First-principles data

PET-OMat-S (machine-learned potential) gives orthorhombic YSc₂Ge₄ (Immm, #71) a G_H of 34.33 GPa, a VRH-averaged elastic modulus E of 89.33 GPa, a Poisson's ratio (Hill) of 0.301, a longitudinal sound velocity v_l (polycrystalline) of 4.691 km/s, a polycrystalline shear wave velocity of 2.503 km/s and a θ_D from elastic constants of 305.1 K.

GGA-PBEsol gives hexagonal CaZnOS (P6₃mc, #186) a G_H of 35.83 GPa, a VRH-averaged elastic modulus E of 93.15 GPa, a second-order elastic constant C11 of 136.8 GPa, a second-order elastic constant C12 of 58.97 GPa and a second-order elastic constant C13 of 51.59 GPa.

EAM (force field) predicts that orthorhombic FePd (Pmma, #51) has a G_H of 46.27 GPa, a VRH-averaged elastic modulus E of 127.1 GPa, a Poisson's ratio (Hill) of 0.374, a longitudinal sound velocity v_l (polycrystalline) of 4.775 km/s, a polycrystalline shear wave velocity of 2.144 km/s and a θ_D from elastic constants of 303.3 K.

PET-OMat-S (machine-learned potential) gives cubic HfIrCuIn (F-43m, #216) a G_H of 33.65 GPa, a VRH-averaged elastic modulus E of 94.23 GPa, a second-order elastic constant C11 of 170.8 GPa, a second-order elastic constant C12 of 151.1 GPa, a second-order elastic constant C44 of 71.45 GPa and a Poisson's ratio (Hill) of 0.400.

MACE-MPA-0 (machine-learned potential) gives tetragonal V₃Fe₄ (I4/mmm, #139) a G_H of 81.44 GPa, a VRH-averaged elastic modulus E of 211.2 GPa, a second-order elastic constant C11 of 250.5 GPa, a second-order elastic constant C12 of 134.5 GPa, a second-order elastic constant C13 of 126.5 GPa and a second-order elastic constant C33 of 282.9 GPa.

r²SCAN predicts that orthorhombic GaVO₄ (Cmmm, #65) (cell parameters taken from GaTaO₄) has a G_H of 84.09 GPa, a VRH-averaged elastic modulus E of 204.9 GPa, a Poisson's ratio (Hill) of 0.218, a longitudinal sound velocity v_l (polycrystalline) of 7.041 km/s and a polycrystalline shear wave velocity of 4.228 km/s.

MACE-MPA-0 (machine-learned potential) predicts that rhombohedral Sc₂RuAlO₆ (R-3, #148) has a G_H of 65.65 GPa, a VRH-averaged elastic modulus E of 173.3 GPa, a second-order elastic constant C11 of 288.0 GPa, a second-order elastic constant C12 of 157.1 GPa, a second-order elastic constant C13 of 98.43 GPa and a second-order elastic constant C33 of 203.1 GPa.

MACE-MPA-0 (machine-learned potential) gives monoclinic TiPtRu₂Si₄ (Pm, #6) a G_H of 71.40 GPa, a VRH-averaged elastic modulus E of 186.5 GPa, a Poisson's ratio (Hill) of 0.306, a longitudinal sound velocity v_l (polycrystalline) of 5.654 km/s, a polycrystalline shear wave velocity of 2.989 km/s and a θ_D from elastic constants of 408.2 K.

PET-OMat-S (machine-learned potential) predicts that CaCuTiH6 (F-43m) has a G_H of 24.33 GPa, a VRH-averaged elastic modulus E of 64.11 GPa, a second-order elastic constant C11 of 88.42 GPa, a second-order elastic constant C12 of 43.68 GPa, a second-order elastic constant C44 of 25.72 GPa and a Poisson's ratio (Hill) of 0.318.

Stillinger-Weber (force field) gives rhombohedral Cd₃HgS₂Se₂ (R3m, #160) a G_H of 31.75 GPa, a VRH-averaged elastic modulus E of 80.73 GPa, a second-order elastic constant C11 of 104.3 GPa, a second-order elastic constant C12 of 37.77 GPa, a second-order elastic constant C13 of 34.39 GPa and a second-order elastic constant C33 of 107.5 GPa.

PET-OMAD-S (machine-learned potential) gives tetragonal LaAg₆Si₂ (P4/mmm, #123) a G_H of 33.58 GPa, a VRH-averaged elastic modulus E of 90.64 GPa, a second-order elastic constant C11 of 135.5 GPa, a second-order elastic constant C12 of 68.38 GPa, a second-order elastic constant C13 of 92.85 GPa and a second-order elastic constant C33 of 128.2 GPa.

MACE-MPA-0 (machine-learned potential) predicts that K2BaIrO4 (I-4m2) has a G_H of 22.84 GPa, a VRH-averaged elastic modulus E of 59.61 GPa, a Poisson's ratio (Hill) of 0.305, a longitudinal sound velocity v_l (polycrystalline) of 3.890 km/s, a polycrystalline shear wave velocity of 2.060 km/s and a θ_D from elastic constants of 260.6 K.